{"formula": "sapphire (alumina)", "case": "oxygen-site chlorine complexed with aluminum-site zirconium, charge 0, spin 1, about C1 symmetry, nucleus: Al with 6 O at 1.82 to 2.00 Å, 3.72 Å from the atom with the most spin", "xc": "HSE06", "remark": "the ground state is unsure; the isotropic part lacks core polarization", "²⁷Al isotropic hyperfine coupling constant [MHz]": 10.7, "²⁷Al anisotropic hyperfine constant b (A∥ = a + 2b) [MHz]": 0.57}
{"formula": "aluminum nitride (AlN)", "case": "aluminum-site boron complexed with aluminum-site germanium, charge 0, spin 1/2, about C1 symmetry, nucleus: Al with 4 N at 1.88 to 1.89 Å, 3.18 Å from the atom with the most spin", "xc": "r2SCAN on HSE06 geometries", "remark": "this charge is never the stable one; the isotropic part lacks core polarization", "²⁷Al isotropic hyperfine coupling constant [MHz]": 17.4, "²⁷Al anisotropic hyperfine constant b (A∥ = a + 2b) [MHz]": 1.39}